{"formula": "RhNbGe", "sg": "#216", "xc": "r2SCAN", "theoretical band gap [eV]": 0.9}
{"formula": "V2BiSmO8", "sg": "#51", "case": "ISPIN = 1", "xc": "r2SCAN", "density [g/cm³]": 5.75}
{"formula": "NiAs-type PbPt", "xc": "r2SCAN", "r2SCAN resistivity of a square wire of width 8 nm at 300 K [μΩ-cm]": 24.1}
{"formula": "Ag2Mg", "sg": "#63", "xc": "phonons alone in PBEsol, at 300 K", "electronic mean free path ℓ at T = 300 K [nm]": 31.3}
{"formula": "Sn3Sb2", "sg": "R-3m", "xc": "r²SCAN+rVV10", "volume per atom [Å³/atom]": 29}
{"formula": "Rb2S3", "sg": "#36", "xc": "r²SCAN+rVV10", "density [g/cm³]": 3.01, "formation energy with respect to competing phases [meV atom⁻¹]": -43, "energy of cohesion [eV atom⁻¹]": 3.15, "experimental value": "density 2.68 g/cm³"}
{"formula": "Li2CN2", "sg": "#139", "xc": "HSE06", "theoretical band gap [eV]": 4.9}
{"formula": "Ga3BaGe", "sg": "#107", "xc": "r²SCAN, for the best-conducting or the mean polarisation", "lowest plasmon energy for the most conductive or the average polarisation [eV]": 12.38}